Calculations on a freestanding HfO2 membrane with (100) faces and 6 cation layers, derived from the polar oIII polymorph (Pca2_1) (polar c direction, nothing adsorbed, each 51 Å² 1×2 cell with 1 O vacancy and 2 Sc in place of Hf, Sc in the top cation plane) with PBEsol on r²SCAN+rVV10 geometries (remark: not checked against measurements) yield a solution energy of Sc taking up bixbyite Sc2O3 and giving off monoclinic HfO2 of -0.098 eV per Sc and a ΔE_vac(doped) − ΔE_vac(undoped) with ΔE_vac taken as dopant-side face minus far face of -0.43 eV. Calculations on a single Ta adatom at a densely packed step edge of Ni(100) with transition-state theory on RPBE (remark: the same calculation in r2SCAN+rVV10 missed its lab check on barriers; the adatom is metastable, as it's lower once it enters or rearranges the surface) yield a k_terrace per path for hopping (T = 25 °C) of 1.2e-06 s⁻¹, a k_terrace per path for hopping (T = 100 °C) of 0.0057 s⁻¹, a k_terrace per path for hopping (T = 250 °C) of 88 s⁻¹ and a k_terrace per path for hopping (T = 400 °C) of 19000 s⁻¹.